Simulation summary

crystal & symmetry & system & method & remark & result \\
\hline
RbLiBr2 & Immm & - & vdW-DF2 & without LO-TO splitting & maximum zone-center phonon frequency (no LO-TO splitting) 355 1/cm \\
Cd3 S3 Sn1 Te1 & R3m & - & HSE06 hybrid DFT & - & calculated min. direct gap 2.356 eV \\
ordered Mg$_2$Ta$_{0.5}$Nb$_{0.5}$N$_3$ & Cm & +2.4% biaxial strain in the (100) plane, other dimensions held & TASK & - & calculated min. direct gap 3.808 eV \\
ordered Hf$_{0.5}$Zr$_{0.5}$N & Pmma & - & HSE06 hybrid DFT & - & density of states within about 0.2 eV of the Fermi energy 0.189 states/eV per atom \\
Cl5 N2 P1 & P1 & - & HSE06+D3(BJ) & - & calculated min. direct gap 4.387 eV \\
Mg1 S6 V2 & C2/m & +3% biaxial strain in the (001) plane, other dimensions held & PET-OMAD-S (machine-learned potential) & - & E$_{strained}$ − E$_{unstrained}$ 9.266 meV/atom; ⟨σ$_∥$⟩ (tension positive) 1.845 GPa \\
Ba1 La2 Te5 Zn1 & I4/mcm & - & r2SCAN meta-GGA & without LO-TO splitting & maximum zone-center phonon frequency (no LO-TO splitting) 210 1/cm \\
ordered GeS$_{0.375}$Se$_{0.5}$Te$_{0.125}$ & R3m & - & PET-MAD-S 1.6 (machine-learned potential) & - & average volume per atom 23.3 Å³/atom \\
In2AlPAs2 & Cm & - & r2SCAN meta-GGA & - & average volume per atom 25.5 Å³/atom \\
Be2 Bi1 Sb3 Sn2 & C2 & - & HSE06 hybrid DFT & - & calculated min. direct gap 0.702 eV \\
Mn1 Pt8 & I4/mmm & +6.75% shear strain between [100] and [001] & v2-sregTM & - & density of states within about 0.2 eV of the Fermi energy 1.104 states/eV per atom; spin polarisation in the vicinity of the Fermi level 20.72 %; highest spin magnetic moment among all atomic sites 3.767 Bohr magnetons \\
CaMg7Se8 & F-43m & - & GW (G₀W₀@r2SCAN) & - & calculated band gap E$_g$ 4.27 eV \\
Mg2In & P-62m & - & r2SCAN meta-GGA & - & formation energy from the elements -0.13 eV atom⁻¹ \\
Ca3 P4 Zn2 & C2/m & - & r2SCAN meta-GGA & - & average volume per atom 20.3 Å³/atom \\
Be1 Se2 Zn1 & P$\bar{4}$m2 & - & DFT-LDA & - & lowest optical phonon frequency at Γ (imaginary shown as negative) 103.0 1/cm; average high-frequency dielectric constant 6.707; static refractive index n(0) averaged over directions 2.590; optical birefringence (extraordinary minus ordinary) 0.015 \\
ordered Ga$_{0.75}$Al$_{0.25}$P$_{0.75}$Sb$_{0.25}$ & R3m & - & DFT-LDA & - & formation energy from the elements -0.31 eV atom⁻¹ \\
C3 Mo1 N1 Ti3 & R3m & - & GGA-PBEsol & - & density of states within about 0.2 eV of the Fermi energy 0.376 states/eV per atom; Hill-averaged shear modulus G$_H$ 204.6 GPa; VRH Young's modulus 499.9 GPa; elastic stiffness coefficient c$_{11}$ 565.4 GPa; elastic stiffness coefficient c$_{12}$ 150.5 GPa; elastic stiffness coefficient c$_{13}$ 181.4 GPa \\
Al1 In1 Se3 & R3c & - & B3LYP & - & calculated min. direct gap 1.392 eV \\
Ge1 Mn2 Te4 & I$\bar{4}$2m & - & r2SCAN meta-GGA & doubtful: it relaxed to a cell whose proportions differ from the given one's by over 8% & hole conductivity effective mass (directional harmonic mean) 0.874 m_e; Hill-averaged shear modulus G$_H$ 10.86 GPa; VRH Young's modulus 28.46 GPa; highest spin magnetic moment among all atomic sites 4.407 Bohr magnetons; Poisson's ratio ν$_H$ in the Hill approximation 0.310 \\
Zn2ScPd2 & C2/m & - & GGA-PBEsol & - & density of states within about 0.2 eV of the Fermi energy 0.407 states/eV per atom; direction-averaged Drude plasma frequency 4.474 eV; ρ × λ (directional average) 14.52 10⁻¹⁶ Ω m² \\
Al3 Cu1 Ni2 & P$\bar{3}$m1 & - & r2SCAN meta-GGA & without LO-TO splitting & maximum zone-center phonon frequency (no LO-TO splitting) 345 1/cm \\
ordered In$_{0.75}$Ga$_{0.25}$S & R3m & on the lattice of In3GaSe4 & HSE06+D3(BJ) & - & calculated band gap E$_g$ 1.27 eV \\
Al1 Ba1 Sc1 & P4/nmm & - & SevenNet-l3i5 (machine-learned potential) & doubtful: it relaxed to a cell whose proportions differ from the given one's by over 8% & average volume per atom 33.5 Å³/atom \\
Al1 Cu1 I4 & I$\bar{4}$ & - & PET-OMat-S+D3(BJ) (machine-learned potential) & - & lowest optical phonon frequency at Γ (imaginary shown as negative) 47.29 1/cm; direction-averaged lattice contribution to the thermal conductivity at room temperature 0.825 W m-1 K-1; in-plane (⊥ c) lattice thermal conductivity at room temperature 0.703 W m-1 K-1; lattice thermal conductivity κ$_L$ along c at room temperature 1.070 W m-1 K-1; average κ$_L$ at room temperature (isotopically pure) 0.825 W m-1 K-1 \\
Ca2ThTe3S & Amm2 & - & r2SCAN meta-GGA & - & mean separation ⟨d⟩ between sulfur and its 4 closest neighbors 2.857 Å \\
Al2 Mo3 Nb3 & R32 & - & r2SCAN meta-GGA & - & crystal density 7.934 g/cc; avg. NN distance r$_{NN}$ 2.602 Å; a 7.174 Å; lattice parameter c 8.742 Å; average nearest-neighbor distance at the 14-coordinate Nb site 2.946 Å \\
F1 In1 Se1 & C2/m & - & DFT-LDA & - & hole conductivity effective mass (directional harmonic mean) 0.622 m_e \\
Bi1 O3 Sc1 & Cc & +1.5% biaxial strain in the (100) plane & HSE06 hybrid DFT & - & calculated min. direct gap 4.019 eV \\
Ru1 Se2 & Pnnm & - & HSE06 hybrid DFT & - & calculated min. direct gap 2.160 eV \\
Au3 Nb1 & P4/nmm & - & r2SCAN meta-GGA & - & average volume per atom 17.8 Å³/atom \\
ordered In$_{0.25}$Al$_{0.75}$P$_{0.75}$As$_{0.25}$ & Amm2 & at 1 GPa & GGA-PBEsol & - & average volume per atom 21.9 Å³/atom \\
Sc3RuAl3Sn2 & P-62m & - & r2SCAN meta-GGA & - & density of states within about 0.2 eV of the Fermi energy 0.273 states/eV per atom \\